[DFT (PBEsol)] OH-terminated amorphous SiO2 (4.1 OH nm⁻²), band of the O-H stretch of weakly hydrogen-bonded OH bonded to Si (one mode per cell) at the reacting site before the step O-H* + (O)2Hf(C5H5)(NMe2)* → (O)3Hf(C5H5)* + HNMe2 (earlier: HfCp(NMe2)3 binds at O-H and loses NMe2 as HNMe2, then the grafted group loses NMe2 as HNMe2 to another O-H), in-plane cell area of 1.5 nm² (remark: not checked against measurements; one small patch, and a learned potential made the glass; rough, from few k-points): IR intensity per cell summed over both in-plane directions = 320 km/mol
[DFT (PBEsol)] adsorbate-free Si(001)-(2x1), band of the umbrella of CH3 bonded to Si (one mode per cell) at the reacting site after the step SiH3CH3(g) → SiH2CH3* + H* (at neighbouring atoms of two dimers in one row (bare Ge and bare Ge)), in-plane cell area of 2.4 nm² (remark: not checked against measurements; the product may have lower forms): IR intensity per cell with the field normal to the surface = 1.7 km/mol
[r²SCAN+rVV10] OH-terminated amorphous InGaZnO4 (6.9 OH nm⁻²), band of the bend of OH bonded to Ga and In (the lower in wavenumber of 2 such; one mode per cell) at the reacting site after the step O-H* + O-Si(SiCl3)Cl2* → (O)2Si(SiCl3)Cl* + HCl (earlier: Si2Cl6 binds at O-H and loses Cl as HCl; SiCl3 = trichlorosilyl), in-plane cell area of 1.2 nm² (remark: not checked against measurements; one small patch, and a learned potential made the glass; the product may have lower forms; less sure, as it couples to atoms that were held): IR intensity per cell with the field normal to the surface = 17 km/mol
[r²SCAN+rVV10] β-Si3N4(0001) with NH2 and NH coverages of 6.0 and 6.0 nm⁻², band of the bend of NH bonded to two Si (one mode per cell) at the reacting site after the step N-HfCl3* + N2H4 → N-HfCl2(NHNH2)* + HCl (earlier: HfCl4 binds at N-H and loses Cl as HCl), in-plane cell area of 1.5 nm² (remark: not checked against measurements; the product may have lower forms): IR intensity per cell with the field normal to the surface = 4.2 km/mol